Calculated properties

We ran HSE on Sb substituting for Si near the interface of SiO₂ on Si₃N₄ (site in the amorphous SiO₂ film, 1.3 Å off interface 2, bonds to 1 nitrogen and 3 oxygen) (remark: one site in one model; this method missed its lab check) and found that its optical (vertical) transition level ε_opt(0→-1) with respect to the valence band maximum of amorphous Si₃N₄ is 2.39 eV, its Franck-Condon relaxation energy in charge state -1 after the vertical transition from 0 is 1.33 eV, its optical (vertical) transition level ε_opt(-1→0) with respect to the valence band maximum of amorphous Si₃N₄ is 0.06 eV, its Franck-Condon relaxation energy in charge state 0 after the vertical transition from -1 is 0.99 eV and its total mass-weighted displacement, 0/-1 is 3.3 amu^½ Å.